Computed values

Within B3LYP-D4/C-PCM with no outer waters, aqueous [Ru(NH3)3(H2O)4]⁴⁺ (capped trigonal prismatic, singlet) is found to have a shortest Ru–N bond length to ammonia ligands of 2.083 Å, a longest ruthenium–ammine bond distance of 2.110 Å, a min. Ru–water bond length of 2.044 Å and a length of the longest ruthenium–water bond of 2.167 Å.